DFT results

Compound	Space group	Functional	Density [g/cc]	ΔE vs. competing phases [meV per atom]	Cohesive energy (E_coh) [eV per atom]	Electronic DOS g(E_F) [per eV per atom]
GaRhFe6N2	R-3m	r2SCAN	7.92	154	4.66	0.61